crystal; symmetry; system; theory; result
PtCaSiGe2; I4mm; (100) surface plane, slab thickness = 17.4 Å; PBEsol; density of states within about 0.2 eV of the Fermi level 0.320 states/eV per atom
OsCeSi3; I4mm; (100) surface plane, slab thickness = 12.5 Å; r2SCAN; density of states within about 0.2 eV of the Fermi level 0.859 states/eV per atom
Hf3P; Cmcm; -; rev-vdW-DF2; density of states within about 0.4 eV of the Fermi level 0.619 states/eV per atom
Ti6Sn2Pt; P-62m; -; HSE06; energy of formation -0.5 eV per atom